Within r2SCAN meta-GGA, ilmenite-type manganese titanate (remark: not the ground state) is found to have an electron effective mass of 2.21 m_e.
Within DFT (PBEsol), MgZn<sub>7</sub>O<sub>8</sub> [#6] is found to have an electron effective mass of 0.16 m_e.
Within DFT (PBEsol), Zn<sub>2</sub>Cd<sub>2</sub>Se<sub>3</sub>Te [#156] is found to have an electron effective mass of 0.07 m_e.
Within DFT (PBE), SrGa<sub>2</sub>ZrO<sub>6</sub> [#155] is found to have an electron effective mass of 0.73 m_e.
Within GLLB-SC, InPS<sub>4</sub> [#82] is found to have an electron effective mass of 0.48 m_e.
Within DFT (PBE), Ge<sub>4</sub>S<sub>2</sub>SeTe [#8] (+3% uniaxial deformation along [001]) (remark: doubtful: the gap is so narrow that the bands may be inverted) is found to have an electron effective mass of 0.17 m_e.
Within DFT (PBE), MgY<sub>2</sub>Te<sub>4</sub> [#187] is found to have an electron effective mass of 1.05 m_e.
monoclinic Ge4SSeTe2 [Pm] was studied in DFT-LDA (remark: doubtful), where its electron effective mass equals 0.22 m_e.
GaAl<sub>2</sub>P<sub>3</sub> [#156] ((11-20)-plane biaxial strain: -1.5%, cell clamped out of plane) was studied in DFT-LDA, where its electron effective mass equals 0.33 m_e.
RbLiO [#194] was studied in optB88-vdW, where its electron effective mass equals 0.36 m_e.
orthorhombic silicon disulfide (at 8 gigapascals) was studied in revPBE+D3(BJ), where its electron effective mass equals 0.52 m_e.
Within r2SCAN meta-GGA, Ba2ZrTiO6 [Pmm2] is found to have an electron effective mass of 1.85 m_e.